DFT results

r2SCAN+rVV10 gives the etch step (*O)GeF3 + HF(g) → *OH + GeF4(g) (HF breaking the last Ge-O back bond; once the site has reacted with 2 HF; Ge in place of the reacting Si atom; the site also has a dative bond to *OH) on α-cristobalite SiO2(101) with 4.9 single silanols per nm² (1.63 nm² cell) (remark: the reference surface relaxed to a lower form) a product O-H bond length (new bond) of 0.97 Å.